Calculated properties

r²SCAN+rVV10 gives an inhibitor layer of butanethiol (bound by BuSH + OH* → C4H9S* + H2O) on GaN(0001) fully covered by OH and H₂O in a 3:1 ratio, one per top Ga site (surface cell area 1.05 nm², 1.0 molecules nm⁻²) (remark: the slab has a lower form; this layer may not form) an energy of the highest occupied electronic state of the slab with respect to the vacuum level of -6.06 eV and an energy of the slab's lowest empty electronic level with the vacuum level at zero of -3.39 eV.
r²SCAN+rVV10 gives a full inhibitor layer of trimethoxy(phenyl)silane (bound by SiPh(OMe)3 + H* → SiC8H11O2* + CH4O) on amorphous Al₂O₃ with 7.2 OH per 100 Å² of surface (surface cell area 1.11 nm², 1.8 molecules nm⁻²) (remark: one patch of a glass that a learned potential made; sensitive to the site; the full layer is bonded otherwise than a lone molecule; the slab has a lower form) an energy of the highest occupied electronic state of the slab with respect to the vacuum level of -6.33 eV and an energy of the slab's lowest empty electronic level with the vacuum level at zero of -2.16 eV.
r²SCAN+rVV10 predicts that an inhibitor layer of (3-aminopropyl)triethoxysilane (bound by APTES + H* → SiC7H18NO2* + C2H6O) on amorphous HfO₂ with 6.7 OH per 100 Å² of surface (surface cell area 1.19 nm², 0.8 molecules nm⁻²) (remark: one patch of a glass that a learned potential made) has an energy of the highest occupied electronic state of the slab with respect to the vacuum level of -5.32 eV and an energy of the slab's lowest empty electronic level with the vacuum level at zero of -0.94 eV.
HSE06-D3(BJ)//r²SCAN+rVV10 predicts that Si(100)-(2×1):H with one H per dimer atom (A = 2.36 nm² per cell) has an energy of the highest occupied electronic state of the slab with respect to the vacuum level of -5.63 eV and an energy of the slab's lowest empty electronic level with the vacuum level at zero of -3.21 eV.